DFT results

bare β-Si3N4(0001), reaction AlMe2* → AlMe* + Me* (further dissociation; following AlMe3 → AlMe2* + Me*; the grafted Al is bonded to three N and one Si of the surface), lateral cell size 1.50 nm² / transition-state theory on RPBE//r2SCAN+rVV10 (remark: not checked against measurements; a ligand had already left the adsorbed group, unlike in the equation; a lower path may exist; the starting fragment isn't quite the equation's) / barrier-crossing rate constant at 100 °C expressed as log10(k/s⁻¹) -4.1 / barrier-crossing rate constant at 200 °C expressed as log10(k/s⁻¹) -0.6 / barrier-crossing rate constant at 300 °C expressed as log10(k/s⁻¹) 1.6 / barrier-crossing rate constant at 400 °C expressed as log10(k/s⁻¹) 3.2
clean GaAs(111)A-2×2, reaction GaCl3(g) → GaCl2* + Cl* (dissociative adsorption; GaCl2 goes to the As atom and Cl to the Ga atom) at two bonded surface atoms (bare Ga and bare As), 1.66 nm² cell / transition-state theory on rev-vdW-DF2//r2SCAN+rVV10 (remark: r2SCAN+rVV10 missed its lab check on barriers) / log10 of the rate constant in s⁻¹ from the adsorbed state at 400 °C 11.5 / log10 of the rate constant in s⁻¹ from the adsorbed state at 550 °C 11.7 / log10 of the rate constant in s⁻¹ from the adsorbed state at 700 °C 11.8
clean (1̄11) face of m-HfO₂, reaction AlMe2* → AlMe* + Me* (further dissociation; following AlMe3 → AlMe2* + Me*; the grafted Al is bonded to two O of the surface), lateral cell size 1.31 nm² / transition-state theory on r2SCAN+rVV10 (remark: not checked against measurements) / barrier-crossing rate constant at 100 °C expressed as log10(k/s⁻¹) 1.3 / barrier-crossing rate constant at 200 °C expressed as log10(k/s⁻¹) 3.6 / barrier-crossing rate constant at 300 °C expressed as log10(k/s⁻¹) 5.1 / barrier-crossing rate constant at 400 °C expressed as log10(k/s⁻¹) 6.2
a-SiO₂ surface with an areal OH density of 4.1 × 10¹⁴ cm⁻², reaction O-H* + O-Ta(OEt)4* → (O)2Ta(OEt)3* + EtOH (later ligand exchange; following O-H* + Ta(OEt)5 → O-Ta(OEt)4* + EtOH; the grafted Ta is bonded to one O and one OH of the surface), lateral cell size 1.45 nm² / transition-state theory on rev-vdW-DF2//r2SCAN+rVV10 (remark: r2SCAN+rVV10 missed its lab check on barriers; one patch of a glass that a learned potential made; the products lie above the transition state) / barrier-crossing rate constant at 100 °C expressed as log10(k/s⁻¹) 9.8 / barrier-crossing rate constant at 200 °C expressed as log10(k/s⁻¹) 10.5 / barrier-crossing rate constant at 300 °C expressed as log10(k/s⁻¹) 11.0 / barrier-crossing rate constant at 400 °C expressed as log10(k/s⁻¹) 11.3
adsorbate-free WC(0001) ending in a top layer of W, etch step CH3Cl(g) → CH3 (on 3 W) + Cl (on 3 W) (CH3Cl breaking its C-Cl bond), A = 0.88 nm² per surface cell / transition-state theory on r2SCAN+rVV10 (remark: not checked against measurements) / log10 of the rate constant (s⁻¹) from the adsorbed state at 25 °C 9.7 / log10 of the rate constant (s⁻¹) from the adsorbed state at 250 °C 11.3 / log10 of the rate constant (s⁻¹) from the adsorbed state at 600 °C 12.2
InP(110) clean surface, reaction MeOH → OMe* + H* (dissociative adsorption), lateral cell area of 1.47 nm² / transition-state theory on RPBE//r2SCAN+rVV10 (remark: r2SCAN+rVV10 missed its lab check on barriers) / log10 of the rate constant in s⁻¹ from the adsorbed state at 300 °C 2.0 / log10 of the rate constant in s⁻¹ from the adsorbed state at 400 °C 3.6
fluorinated ZnO(101̄0) in the wurtzite structure, 11.9×10¹⁴ F/cm², ligand transfer F* + HfCl4 → Cl* + HfFCl3, which hands Cl to a top Zn atom (originally bonded to 4 F and 1 O), A = 1.34 nm² per surface cell / transition-state theory on ωB97M-V//r2SCAN+rVV10 (remark: r2SCAN+rVV10 missed its lab check on barriers; a higher saddle may lie on the way; the products lie above the transition state; the saddle may be that of another motion; the surface is metastable, as it has a lower form) / log10 of the rate constant (s⁻¹) from the adsorbed state at 150 °C 6.8 / log10 of the rate constant (s⁻¹) from the adsorbed state at 250 °C 8.0 / log10 of the rate constant (s⁻¹) from the adsorbed state at 350 °C 8.8
hydroxylated α-Al₂O₃(0001), with 15.3 bridging OH per nm², reaction O-H* + Zr(MeCp)2Me(OMe) → O-Zr(MeCp)2(OMe)* + CH4 (first ligand exchange), lateral cell size 1.37 nm² / transition-state theory on HSE06-D3(BJ)//r2SCAN+rVV10 (remark: r2SCAN+rVV10 missed its lab check on barriers; a higher saddle may lie on the way; a lower path may exist; crowded by its periodic images) / log10 of the rate constant (s⁻¹) for reaction from the adsorbed state at 100 °C -7.8 / log10 of the rate constant (s⁻¹) for reaction from the adsorbed state at 200 °C -3.5 / log10 of the rate constant (s⁻¹) for reaction from the adsorbed state at 300 °C -0.6 / log10 of the rate constant (s⁻¹) for reaction from the adsorbed state at 400 °C 1.4
otherwise clean (110)-oriented GaAs surface, reaction CH3* + H* → CH4(g) (recombinative desorption) at two bonded surface atoms (Ga-CH3 and Bi-H), lateral cell area of 1.35 nm² / transition-state theory on ωB97M-V//r2SCAN+rVV10 (remark: r2SCAN+rVV10 missed its lab check on barriers) / decadic logarithm of the kinetic constant for passing over the barrier, k in s⁻¹, at 400 °C 4.1 / decadic logarithm of the kinetic constant for passing over the barrier, k in s⁻¹, at 550 °C 5.7 / decadic logarithm of the kinetic constant for passing over the barrier, k in s⁻¹, at 700 °C 6.8
GeO₂(110) (rutile, P4_2/mnm, clean surface), etch step *OH + *OH → *O + H2O(g) (H2O forming from OH and a neighbouring OH; once the site has reacted with 2 HF), 1.07 nm² slab model / transition-state theory on HSE06-D3(BJ)//r2SCAN+rVV10 (remark: not checked against measurements; sensitive to the slab's thickness; the initial surface may have a lower form; the products lie above the transition state) / lg(k/s⁻¹) for surmounting the energy barrier at 25 °C -21.4 / lg(k/s⁻¹) for surmounting the energy barrier at 250 °C -6.4 / lg(k/s⁻¹) for surmounting the energy barrier at 600 °C 1.6
otherwise clean Si(001)-2×1, reaction SiH2Cl* → SiH2* + Cl* (decomposition of an adsorbed fragment; the group's Cl moves to a surface Si atom that is three or more bonds from its site, and its Si atom bonds to a surface Si atom that is two bonds from its site) at the two atoms of one dimer (Ge-SiH2Cl and Ge-Cl), 2.36 nm² cell / transition-state theory on RPBE//r2SCAN+rVV10 (remark: r2SCAN+rVV10 missed its lab check on barriers; a state with two lone dangling bonds may have a lower, spin-polarized form; the reference surface relaxed to a lower form) / decadic logarithm of the kinetic constant for passing over the barrier, k in s⁻¹, at 400 °C 6.6 / decadic logarithm of the kinetic constant for passing over the barrier, k in s⁻¹, at 600 °C 7.8 / decadic logarithm of the kinetic constant for passing over the barrier, k in s⁻¹, at 800 °C 8.5
H:Si(100)-2×1 with both atoms of every dimer singly terminated, reaction Si-H* + GaEt3 → Si-Et* + GaHEt2 (ligand's swap with surface hydrogen), lateral cell size 1.18 nm² / transition-state theory on rev-vdW-DF2//r2SCAN+rVV10 (remark: not checked against measurements) / log10 of the rate constant (s⁻¹) for reaction from the adsorbed state at 100 °C -3.0 / log10 of the rate constant (s⁻¹) for reaction from the adsorbed state at 200 °C 0.0 / log10 of the rate constant (s⁻¹) for reaction from the adsorbed state at 300 °C 2.0 / log10 of the rate constant (s⁻¹) for reaction from the adsorbed state at 400 °C 3.4
otherwise clean (101̄0)-oriented AlN surface, reaction H2O(g) + H* → OH* + H2(g) (exchange with a surface group; the molecule's H atom bonds to the surface group's H atom, and the rest of the molecule stays on the surface) at a surface Al atom, lateral cell area of 1.23 nm² / transition-state theory on r2SCAN+rVV10 (remark: not checked against measurements) / log10 of the rate constant in s⁻¹ from the adsorbed state at 1100 °C 11.6 / log10 of the rate constant in s⁻¹ from the adsorbed state at 1350 °C 12.0 / log10 of the rate constant in s⁻¹ from the adsorbed state at 1600 °C 12.2
otherwise Cl-covered Ge(001)-2×1, reaction F* + H* → HF(g) (recombinative desorption) at the two atoms of one dimer (Ge-F and Ge-H), 2.56 nm² cell / transition-state theory on RPBE//r2SCAN+rVV10 (remark: r2SCAN+rVV10 missed its lab check on barriers) / decadic logarithm of the kinetic constant for passing over the barrier, k in s⁻¹, at 300 °C -0.1 / decadic logarithm of the kinetic constant for passing over the barrier, k in s⁻¹, at 400 °C 1.9 / decadic logarithm of the kinetic constant for passing over the barrier, k in s⁻¹, at 500 °C 3.3
β-Ga₂O₃(010), hydroxylated, terminal OH 5.8 nm⁻², bridging OH 5.8 nm⁻², reaction OH* + tBuOH → OtBu* + H2O (surface group's replacement), lateral cell area of 1.37 nm² / transition-state theory on r2SCAN+rVV10 (remark: not checked against measurements; the barrier may be largely the molecule's release from another site; the products lie above the transition state) / log10 of the rate constant in s⁻¹ from the adsorbed state at 100 °C 1.6 / log10 of the rate constant in s⁻¹ from the adsorbed state at 200 °C 4.0 / log10 of the rate constant in s⁻¹ from the adsorbed state at 300 °C 5.5 / log10 of the rate constant in s⁻¹ from the adsorbed state at 400 °C 6.5
GaN (101̄0) surface, NH₂:Ga = 1:1 and H:N = 1:1 in the top layer, NH₂ on Ga and H on N, reaction N-H* + Ga(NMe2)3 → N-Ga(NMe2)2* + HNMe2 (first ligand exchange), lateral cell area of 0.99 nm² / transition-state theory on rev-vdW-DF2//r2SCAN+rVV10 (remark: r2SCAN+rVV10 missed its lab check on barriers; the products lie above the transition state) / log10 of the rate constant in s⁻¹ from the adsorbed state at 100 °C 4.4 / log10 of the rate constant in s⁻¹ from the adsorbed state at 200 °C 6.2 / log10 of the rate constant in s⁻¹ from the adsorbed state at 300 °C 7.4 / log10 of the rate constant in s⁻¹ from the adsorbed state at 400 °C 8.3